Calculated properties

1. Ca2RhAl3 in P6_3/mmc, No. 194, (10-12) slab: r2SCAN meta-GGA surface energy 1.2 J/m2